DFT results

| crystal | system | functional | remark | result |
|---|---|---|---|---|
| (OH + H)/Si(100)-(2×1) (1 OH and 1 H per dimer, all OH on the same side of the row) | tetrakis(dimethylamido)hafnium adsorbed on a full inhibitor layer of (dimethylamino)trimethylsilane (bound by SiMe3(NMe2) + H* → SiC3H9* + C2H7N; 3.4 per nm²), less one molecule per cell,, 1.18 nm² cell, gas at 10 Pa | transition-state theory on optB88-vdW//r2SCAN+rVV10 | not checked against measurements; with estimated vibrations | log10 of the equilibrium fractional coverage by the intact molecule at 250 °C, ignoring reactions -5.1 |
| non-crystalline HfO2 with 6.7 surface OH groups per square nanometer | reaction O-H* + HfCp(OMe)3 → O-Hf(C5H5)(OMe)2* + MeOH (HfCp(OMe)3 = (cyclopentadienyl)trimethoxohafnium) at a full inhibitor layer of acetic acid (bound by AcOH + OH* → C2H3O2* + H2O; 6.7 per nm²), less one molecule per cell,, 1.19 nm² cell | HSE06-D3(BJ)//r2SCAN+rVV10 | not checked against measurements; a spectator ligand has slipped on or left its metal; an unconfirmed saddle; one patch of a glass that a learned potential made; other bonds change too | ETS relative to the separated reactants 0.07 eV; activation barrier from the adsorbed state 0.90 eV; transition-state destabilization by the inhibitor (positive if raised), inhibited minus uninhibited surface at their respective best sites 2.00 eV |
| bare Ru(0001) slab | tetrakis(dimethylamido)hafnium adsorbed on a full inhibitor layer of phenol (bound by phenol → C6H5O* + ½ H2; 2.5 per nm²), less one molecule per cell,, 1.57 nm² cell | transition-state theory on r2SCAN+rVV10 | not checked against measurements; with estimated vibrations | Arrhenius parameter Ea of molecular desorption at 250 °C 1.03 eV; log10 of the desorption prefactor of the molecularly adsorbed species in s⁻¹ at 250 °C 19.1; log10 of the first-order rate constant for molecular desorption in s⁻¹ at 150 °C 6.9; log10 of the first-order rate constant for molecular desorption in s⁻¹ at 250 °C 9.2; log10 of the first-order rate constant for molecular desorption in s⁻¹ at 350 °C 10.8 |
| OH-terminated hexagonal La2O3(0001) at a coverage of 10.0 OH nm⁻² | reaction O-H* + MoCl5 → O-MoCl4* + HCl at a full inhibitor layer of aniline (bound by aniline + OH* → C6H6N* + H2O; 3.3 per nm²), 1.20 nm² cell | rev-vdW-DF2//r2SCAN+rVV10 | not checked against measurements; a surface atom is drawn up, over an unknown barrier; from a constrained structure, not a true saddle; the adsorbed precursor is ionized, so this holds only at about one per cell; the reference layer relaxed to a lower form; the slab has a lower form; the surface has many forms, and lower ones may exist; the true top may be higher | activation barrier from the adsorbed state 1.15 eV |
| non-crystalline Al2O3 with 7.2 surface OH groups per square nanometer | WOCl4 adsorbed on a full inhibitor layer of (dimethylamino)trimethylsilane (bound by SiMe3(NMe2) + H* → SiC3H9* + C2H7N; 2.7 per nm²), less one molecule per cell,, 1.11 nm² cell | transition-state theory on HSE06-D3(BJ)//r2SCAN+rVV10 | not checked against measurements; one patch of a glass that a learned potential made; the adsorbed precursor has a lower state, perhaps behind a barrier; the slab has a lower form; with estimated vibrations | Arrhenius parameter Ea of molecular desorption at 400 °C 1.52 eV; log10 of the first-order rate constant for molecular desorption in s⁻¹ at 250 °C 3.0; log10 of the first-order rate constant for molecular desorption in s⁻¹ at 400 °C 6.3; log10 of the first-order rate constant for molecular desorption in s⁻¹ at 550 °C 8.4 |
| bare Cu(111) slab | reaction AlHMe2 → AlMe2* + H* (AlHMe2 = hydridodimethylaluminium) at a full inhibitor layer of butanethiol (bound by BuSH → C4H9S* + ½ H2; 6.1 per nm²), 1.48 nm² cell | r2SCAN+rVV10 | not checked against measurements; the top may be a constrained point on the way into the layer | ETS relative to the separated reactants 1.79 eV |
| bare W(110) slab | reaction [Cl]* + Hf(NMe2)4 → NMe2* + [Cl]Hf(NMe2)3 (Hf(NMe2)4 = tetrakis(dimethylamido)hafnium) at a full inhibitor layer of dichlorodimethylsilane (bound by SiMe2Cl2 → SiC2H6* + 2 Cl*; 2.0 per nm²), 1.48 nm² cell, gas at 10 Pa | transition-state theory on r2SCAN+rVV10 | not checked against measurements; from a constrained structure, not a true saddle; with estimated vibrations | log10 of the site-normalised net rate (s⁻¹) at 150 °C, parallel reactions not considered -6.2; log10 of the site-normalised net rate (s⁻¹) at 250 °C, parallel reactions not considered -6.3; log10 of the site-normalised net rate (s⁻¹) at 350 °C, parallel reactions not considered -6.4 |
| bare Co(0001) | reaction [C4H7O]* + MoCl5 → Cl* + [C4H7O]MoCl4* at a full inhibitor layer of butanal (bound by butanal → C4H7O* + ½ H2; 6.1 per nm²), less one molecule per cell,, 1.47 nm² cell | optB88-vdW//r2SCAN+rVV10 | not checked against measurements; the reference layer relaxed to a lower form; the top may be a constrained point on the way into the layer | ETS relative to the separated reactants -0.24 eV |